Computed values

compound & system & method & remark & result \\
\hline
the aqueous oxidation of the Si-Si bond of SiH2(OH)-SiH(SiH3)2 (a cluster model of silicon) by peracetic acid & 3 further explicit waters, etchant at 1 mol/L, multistep oxidation & LC-ωPBE-D3(BJ)/SMD//B3LYP-D4 & this method missed its lab check; in ωB97M-V/SMD it lies below a neighboring minimum, so is no barrier from that side & relative Gibbs energy of TS1 (Si-O bond forming and H transfer, 25 °C, separated reactants taken as zero) 71.1 kJ mol⁻¹; relative Gibbs energy of TS2 (hydrogen transfer, 25 °C, separated reactants as zero) 70.4 kJ mol⁻¹ \\
gas-phase reaction [Mo(OH)5]2 → 2 Mo(OH)5 & - & a collision-limit estimate on CCSD(T)//PBE0-D3(BJ) & not checked against measurements; a ground state's spin is unsure & log10 of an upper bound on the high-pressure rate constant in s⁻¹ at 200 °C 10.6; log10 of an upper bound on the high-pressure rate constant in s⁻¹ at 300 °C 12.4 \\
cyclo[CH(CH2CH3)CH2CH2CH2CH2](a) → cyclo[C(CH2CH3)CH2CH2CH2CH2](a) + H(a) step on a RuAl(100) slab with Al termination & - & rev-vdW-DF2 & not checked against measurements & energy change of the surface reaction, each species adsorbed on its own 0.25 eV \\
bare Cu(100) surface & ordered monolayer of the carboxylic acid C5H10O2 (R-COOH → RCOO* + ½ H2, R = butyl), areal density 4.51 nm⁻², 2-molecule supercell & BEEF-vdW on rev-vdW-DF2 geometries & this kind of calculation missed its lab check; such changes were mostly too negative & work function shift relative to the uncoated surface -0.82 eV \\
F-43m InP host with beryllium incorporated at 3.12% of the indium lattice positions (6.1×10²⁰ cm⁻³) & without spin-orbit coupling, r2SCAN+rVV10 cell size and shape kept as before doping, periodically spaced neutral dopants & HSE06 on r2SCAN geometries & not checked against measurements & distance of the Fermi level below the top of the valence band when as many holes are added to the undoped host's rigid bands 0.182 eV; Fermi-level DOS of the undoped crystal in the rigid-band approximation (RBA) at the same hole density p 5.1e+21 per eV per cm³ \\
Mo(110) with its terrace covered by 3.6 I per nm² & etch step *MoI2 + *I → MoI3(g) (the Mo is an adatom, and takes I from the terrace), surface area of 1.12 nm² per cell & r2SCAN+rVV10 & not checked against measurements; another form of the site takes a further ligand with no barrier & ΔE_rxn (to adsorbed products) -0.10 eV \\
Sn-substituted ZrO2 with the tetragonal P42/nmc structure and an Sn cation fraction of 3.12% & 0 GPa, Zr31SnO64 quasirandom supercell, single configuration & hybrid DFT (HSE06) & not checked against measurements & mean electronic dielectric constant 4.72 \\
the gas-phase ion-pair formation e⁻ + WCl5(NEtMe) → WCl5⁻ + NEtMe⁺ (rearranged) + e⁻ & - & ωB97M-V//ωB97X-D3(BJ) & not checked against measurements; far from the other functionals & 0 K thermochemical threshold energy 3.54 eV \\
interstitial hydrogen near the interface between amorphous Al2O3 and the underlying amorphous InGaZn4O7 & z = 3.9 Å into a-InGaZn4O7 (z = 0 at interface 2), nearest bonded atoms 1 O at q = +1, 1 In and 1 Zn at q = -1, εF = ε_VBM of a-InGaZn4O7, μ set by molecular H2 & hybrid DFT (HSE06) & one site in one model; includes a wider rearrangement of the stack; its depth differs with its charge; not checked against measurements & E_f (q = +1) -2.53 eV \\
single tin solute atom on a substitutional site 1.9 Å below the (100) surface of palladium & - & RPBE on rescaled rev-vdW-DF2 geometries & the same calculation in rev-vdW-DF2 missed its lab check on pure metals & substitutional energy of Sn at the Pd site (reference states: crystalline α-Sn and Pd) -2.24 eV; segregation energy relative to the equivalent site 3.9 Å below the surface (negative if this site is favored) -0.10 eV \\
neutral K atom interacting with a neutral Fe atom in vacuum & CM-frame energies, classical scattering off the repulsive wall of the lowest electronic state found & scalar-relativistic LDA & not checked against measurements & σMT(E = 100 eV) 3.00 Å²; σMT(E = 300 eV) 1.79 Å²; σMT(E = 1000 eV) 0.961 Å²; σMT(E = 3000 eV) 0.459 Å² \\
OH/H2O-terminated GaN(0001) (3:1 ratio, one ligand on every top Ga) & etch step *Ga + *OH + HF(g) + H2O(g) → *Ga-F + H2O(g) + H2O(g) (HF turning OH into H2O, with H2O as the proton's relay), surface area of 1.05 nm² per cell & r2SCAN+rVV10 & the polar slab has an unscreened field; the surface is metastable, as it has a lower form & zero-point energy correction to the transition-state energy, relative to the separated reactants 0.20 eV; reaction ZPE change, ΔZPE_rxn (separated products minus separated reactants) 0.02 eV \\